amorphous InGaZnO4 of low density (5.24 g/cm³), Ga atom (bonded to 4 O; 3.99 Å from the defect) at an O vacancy (charge 0; the missing O was bonded to 1 In, 1 Ga and 1 Zn; nearest metals Ga at 1.5 Å, In at 1.9 Å, Zn at 3.0 Å, Zn at 3.4 Å and Zn at 3.7 Å) / r²SCAN (remark: such values missed their lab check; a learned potential made the glass; the sign means little, as η is near 1) / C_Q(⁷¹Ga): -17.8 MHz / electric-field-gradient (EFG) asymmetry η: 0.97